Calculated properties

## Ta(NMe2)5 adsorbed on Ir(111), with a quarter layer of O in fcc hollows (2×2), coverage 0.98 per nm², intact
rev-vdW-DF2 results
remark: at best metastable, as a reacted form is lower in r2SCAN+rVV10
shortest bond from adsorbate H to surface Ir: 1.90 Å